Simulation summary

LDA gives In<sub>2</sub>NP (P3m1) a lowest zone-centre optic mode frequency (negative when imaginary) of 58.27 cm^-1. bond-order (force field) predicts that hexagonal cadmium(II) selenide (+3% axial strain along [0001] at fixed cross-section) has a lowest zone-centre optic mode frequency (negative when imaginary) of 56.76 cm^-1. PBEsol gives GaAlAs<sub>2</sub> (P-4m2) a lowest zone-centre optic mode frequency (negative when imaginary) of 71.00 cm^-1. PBEsol predicts that Li<sub>2</sub>AgIn (Fm-3m) has a lowest zone-centre optic mode frequency (negative when imaginary) of 87.36 cm^-1.